Simulation summary

[r2SCAN] interstitial Cl in amorphous InGaZnO4 (cooled at 3 K/ps), at a site where it rests at charge -1 as a chloride ion, with Cl bonded to Ga at 2.47 Å, Zn at 2.79 Å, Zn at 2.81 Å, Fermi level at the conduction band minimum, against ½Cl2 (remark: a learned potential made the glass; not checked against measurements; one site in one model): defect formation energy, q = -1 = -0.44 eV